{"formula": "CaMg2N2(0001) with a Ca2ZnN2(001) overlayer", "xc": "r²SCAN+rVV10 with HSE06 band edges", "E_v(film) - E_v(substrate) [eV]": 0.0728, "E_c(film) - E_c(substrate) [eV]": -1.63}